Task: estimate the scalar-relativistic PBE0 result for an isolated Ag⁰–Te⁰ atom pair (lowest state found, E(AB) − E(A) − E(B)) (remark: not checked against measurements).
Answer: interaction energy at a separation of 1.4 Å 46.10 eV, interaction energy at a separation of 1.5 Å 29.21 eV, interaction energy at a separation of 1.6 Å 18.24 eV, interaction energy at a separation of 1.8 Å 6.285 eV, interaction energy at a separation of 2 Å 1.083 eV and interaction energy at a separation of 2.2 Å -1.100 eV

Q: What does HSE06 on r2SCAN geometries give for a Ga atom (bonded to 4 O; to 5 O without the defect; 3.85 Å from the defect) at an O vacancy (charge +2; the missing O was bonded to 1 In, 2 Ga and 1 Zn; nearest metals Ga at 2.4 Å, Zn at 2.5 Å, In at 2.5 Å, Ga at 2.8 Å and Ga at 3.6 Å) in amorphous InGaZnO_x (In/Ga/Zn molar ratio 1/2/1) (remark: such values missed their lab check; a learned potential made the glass)?
A: The ⁷¹Ga NMR quadrupolar coupling parameter C_Q is -15.9 MHz.

Task: estimate the r²SCAN result for boron in an interstitial position (B_{i}) in Al3Ti [I4/mmm] (additional low-energy B_i geometry, neighbors Al ×4 and Ti ×2, nearest perfect-crystal Ti site 1.91 Å away).
Answer: ħω_min of the three B normal modes (frozen host) 65 meV, second-lowest of the three local vibrational mode energies of B (host atoms fixed) 87 meV and ħω_max of the three B modes (fixed host) 93 meV

Q: What does r2SCAN+rVV10//rev-vdW-DF2 give for the reaction Mo(CH2CHCH2)Cp(CO)2* + H* → Mo(CH2CHCH2)(CO)2* + CpH* on Mo(110) precovered with 4.6 H per nm² (slab area 1.75 × 10⁻¹⁴ cm² per cell) (remark: the same calculation in rev-vdW-DF2 missed its lab check on clean surfaces' barriers; a bond is so stretched that an adsorbate may be little more than its pieces; an adsorbed state may be short-lived; the barrier may be far too high, as the path may not begin at the reactant's lowest pose; the barrier may be too low, as DFT didn't follow the whole path; DFT didn't follow the whole path)?
A: The reaction barrier referenced to the separately adsorbed reactants is 3.18 eV.

Task: estimate the ωB97X-D3(BJ) result for gaseous GeH3(iBu) (name: isobutylgermane).
Answer: zero-point energy 3.983 eV

Task: estimate the PBEsol on rescaled r2SCAN geometries result for an isolated [110] nanowire with a diameter of 0.47 nm, made of MoSi2 [I4/mmm] (6 atoms per unit cell, composition Mo2Si4, T = 300 K, transport along the wire axis) (remark: not checked against measurements; partly reconstructed from the ideal cut; functionals differ widely on its moments; its moments gain little, and may vanish with more k-points; very sensitive to the Fermi level).
Answer: conductance in the ballistic limit 1.31 G₀, conductance per unit cross-section in the ballistic limit 0.575 ×10¹⁵ S/m², bulk-normalized ballistic conductance per area 4.73 and bulk-normalized conductivity (CRTA, same τ as bulk) 3.22

Q: What does RPBE//rev-vdW-DF2 give for Al(N(CH3)2)2 adsorbed on Al-terminated Al3Ta(110) (remark: the same calculation in rev-vdW-DF2 missed its lab check)?
A: The formation energy relative to Al(s), CH4(g), NH3(g) and H2(g) is 3.41 eV.

Q: What does PBEsol on rescaled r2SCAN geometries give for CoSi2 [Fm-3m] (remark: not checked against measurements)?
A: The area-normalized bulk ballistic conductance G_bal/A along [001] at 300 K is 0.806 ×10¹⁵ S/m².